{"formula": "Cr1 Hf1 N4 Ti3", "sg": "Cm", "xc": "DFT-r2SCAN", "mean distance from Ti to its 5 nearest neighbours [Å]": 2.120, "mean distance from Hf to its 5 nearest neighbours [Å]": 2.157}
{"formula": "ZrTiO4", "sg": "Cm", "xc": "DFT-HSE06", "mean distance from Ti to its 5 nearest neighbours [Å]": 1.942, "mean distance from Zr to its 5 nearest neighbours [Å]": 2.049}
{"formula": "Hf1 O8 Ti1 V2", "sg": "Pm", "xc": "DFT-r2SCAN", "mean distance from Ti to its 5 nearest neighbours [Å]": 1.899, "mean distance from Hf to its 5 nearest neighbours [Å]": 2.001}